1. NaY4Th3As6Te2 [#166]: r²SCAN theoretical density 6.80 g cm⁻³, E_compound − E_competing phases 18 meV atom⁻¹, atomisation energy per atom 5.24 eV per atom, DOS at the Fermi level 0.32 per eV per atom
2. brownmillerite Sr2In2O5 [#46]: r²SCAN compression modulus 110 GPa
3. CdIn2Zr2S8 [#20]: r²SCAN+rVV10 net magnetic moment μ 0.00 μB/atom
4. Ca2CdO3(001) [#63]: r²SCAN ionization potential (IP) 4.59 eV
5. W2OsRh3 [#13]: r²SCAN atomic volume 14.3 Å^3/atom
6. ZrNbNi6 [#187]: r²SCAN shear elastic modulus 86 GPa, elastic modulus (E) 226 GPa
7. Pt3Cu2Ga2(120) [#72]: r²SCAN work function φ 4.81 eV
8. MgNiAl6Nb2V6O32 [#146]: r²SCAN+rVV10 atomic volume 12.0 Å^3/atom
9. Fe2CoAs [#216]: r²SCAN largest atom-resolved magnetic moment 2.93 μB, magnetic polarization J 1.51 T, absolute spin polarisation at the Fermi level 58 %, ferromagnetic stabilization energy relative to the lowest competing magnetic order 150 meV per magnetic atom
10. Bi2Mg16Cd7Te23(010) [#1]: r²SCAN γ_surf 0.35 J/m^2
11. CuZn37PtInTe40 [#6]: r²SCAN+rVV10 theoretical density 5.82 g cm⁻³, atomisation energy per atom 2.69 eV per atom
12. cesium zirconate (Cs2ZrO3) [#63]: the study of doping limits (r²SCAN, against HSE06's band edges) EC − EF at the n-type doping limit 0.81 eV
13. scandium digermanide (ScGe2) [#63], (150)-oriented surface: r²SCAN γ_surf 1.11 J/m^2
14. Zr2Fe3Pd [#166]: r²SCAN average vacancy-set energy 2.39 eV
15. Mg2Zr6N9 [Cmcm], interstitial He: r²SCAN binding energy for single-He insertion -2.57 eV, relaxation volume of one He interstitial 4.1 Å3, change in total magnetic moment of the cell on adding one He atom 0.00 μB
16. Ac2MgTiS6 [#14]: r²SCAN+rVV10 ΔEf -2.10 eV per atom
17. Ni2Ga2Ge [#156]: r²SCAN theoretical density 7.97 g cm⁻³, E_compound − E_competing phases 38 meV atom⁻¹, atomisation energy per atom 4.08 eV per atom, DOS at the Fermi level 0.22 per eV per atom
18. C3S2 [Cmce]: r²SCAN+rVV10 theoretical density 1.62 g cm⁻³, E_compound − E_competing phases 661 meV atom⁻¹, atomisation energy per atom 5.20 eV per atom
19. ordered Ba4Ga2Hf0.5Ti0.5TeO12 [#12]: DD-r²SCANH with spin-orbit coupling calculated band gap Eg 3.66 eV
20. Cs2CaCl4 [#55]: r²SCAN theoretical density 2.95 g cm⁻³, E_compound − E_competing phases 42 meV atom⁻¹, atomisation energy per atom 3.70 eV per atom
21. Cu4HfW3O16 [#1]: r²SCAN ΔEf -1.81 eV per atom
22. Cs5HgCl4 [P4/mmm]: r²SCAN+rVV10 compression modulus 18 GPa
23. Si5O4N4 [#26], point defect He_{i}: r²SCAN binding energy for single-He insertion -0.28 eV, relaxation volume of one He interstitial 1.7 Å3, change in total magnetic moment of the cell on adding one He atom 0.00 μB
24. Mg2IrH5 [P4/nmm]: HSEsol calculated direct gap Eg^dir 2.64 eV, theoretical density 5.76 g cm⁻³